4H-SiC, substitutional boron impurity at the silicon site, 4H polytype, charge -1, on the Si site with 4 C at 1.89 to 1.90 Å, atom: Si with 4 C at 1.88 to 1.91 Å, 3.0 Å from the defect
functional: r2SCAN ΔSCF
remark: such values missed their lab check; the frozen core may make Si's shifts 10 to 20% too large
Si 2p BE shift referenced to the same crystallographic site in the pristine host: -0.50 eV
Si 2p XPS chemical shift vs. the mean of all silicon sites in the defect-free crystal: -0.48 eV
initial-state Si 2p binding-energy shift with respect to the corresponding site in the pristine crystal: -0.48 eV
final-state term of the Si 2p CLS (referenced to the equivalent site in the defect-free bulk): -0.02 eV

bare, unpassivated (110) NiAl, Si atom (bonded to 2 Cl, and to 2 Ni of the surface) of intact adsorbed SiCl2, surface concentration Γ = 1.08 nm⁻²
functional: PBEsol ΔSCF on r2SCAN+rVV10 geometries
remark: not checked against measurements
work-function-corrected Si 2p3/2 binding energy shift vs. Si with 2 bonded Cl neighbours in SiCl<sub>2</sub> vapour (Φ of the adsorbate-free surface added): -3.83 eV

low-density a-InGaZnO<sub>4</sub> (ρ = 4.75 g/cm³), O atom (bonded to 2 In and 1 Ga; 3.01 Å from the defect) at an O vacancy (charge 0; the missing O was bonded to 2 In and 1 Ga; nearest metals Ga at 1.6 Å, In at 1.8 Å, In at 2.4 Å, Ga at 3.4 Å and In at 3.6 Å)
functional: LAK on r2SCAN geometries
remark: such values missed their lab check; a learned potential made the glass
¹⁷O quadrupole coupling constant (C_Q): 4.34 MHz

2×1 dimer-reconstructed (100) face of Si<sub>0.5</sub>Ge<sub>0.5</sub>, with one Cl bonded to each dimer atom, once it has adsorbed 0.8 × 10¹⁴ O cm⁻², 1.23 nm² supercell
functional: r2SCAN+rVV10
remark: a rebuilt layer, which a real surface needn't reach; one random arrangement of the alloy
back-bond scission count per cell: 1

Σ35 (513)[11-2] symmetric tilt grain boundary in fcc Au
functional: RPBE
remark: the same calculation in r2SCAN missed its lab check
grain boundary energy: 0.320 J m-2

Si(CH3)3(N(C(CH3)(NCH3))(CH3)) adsorbed on Cu(111)
functional: r2SCAN+rVV10//rev-vdW-DF2
remark: the same calculation in rev-vdW-DF2 missed its lab check on binding energies
harmonic-oscillator adsorption free energy at 10 Pa, 200 °C: 0.23 eV
harmonic-oscillator adsorption free energy at 10 Pa, 300 °C: 0.54 eV
harmonic-oscillator adsorption free energy at 10 Pa, 400 °C: 0.85 eV

an O vacancy holding one H in amorphous In-Ga oxide (In:Ga = 2:1), mean over 3 sites with 4 In around the site
functional: hybrid DFT (HSE06)
remark: a learned potential made the glass; not checked against measurements; in r2SCAN it would probably ionise first at some sites
minimum single-hop migration barrier of H among metal sites, q = +1: 1.66 eV

AlEt3 adsorbed on hydroxylated α-Al2O3(0001), with 15.3 bridging OH per nm², non-dissociative adsorption, θ = 0.73 nm⁻²
functional: r2SCAN+rVV10
remark: not checked against measurements; counts from the monomer, though the vapour can be largely dimers
adsorbate binding energy E<sub>b</sub> (more negative = stronger binding): -1.82 eV

gaseous RhBr(CO)3⁻, doublet, anion of: bromotricarbonylrhodium
functional: ωB97X-D3(BJ)
Rh partial atomic charge (Hirshfeld): 0.08 e
Br partial atomic charge (Hirshfeld): -0.50 e
minimum Hirshfeld charge on a single CO ligand: -0.22 e
highest net charge on an individual carbonyl ligand from Hirshfeld population analysis: -0.18 e
Hirshfeld atomic spin population of rhodium: 0.44
Hirshfeld atomic spin population of bromine: 0.09

C interstitial at the 53° asymmetric GB (12 -10 -2 3)/(-4 -6 10 13) in hcp Ru, site ranked 1 of 123 by stability with a machine-learned interatomic potential (1 = most stable), 0.77 solute atoms/nm²
functional: DFT (r2SCAN)
remark: not checked against measurements
binding energy relative to the solute's most stable bulk Ru site, negative when bound: -1.56 eV

the gas-phase dissociative ionization e⁻ + Al(OiPr)3 → Al(OiPr)2 + OiPr⁺ (rearranged) + 2 e⁻
functional: ωB97M-V//ωB97X-D3(BJ)
remark: not checked against measurements
thermochemical threshold E<sub>th</sub>(0 K): 10.65 eV

rutile TiO2, (101) film at -2% biaxial strain, space group P21/c
functional: r2SCAN+rVV10
remark: not checked against measurements
⟨Ti–X⟩ bond length: 1.941 Å
shortest bond distance involving titanium: 1.930 Å
Ti effective coordination number: 6
Δr<sub>max</sub>(Ti) from the ideal site: 0.00 Å
Δr<sub>max</sub>(O) from the ideal site: 0.03 Å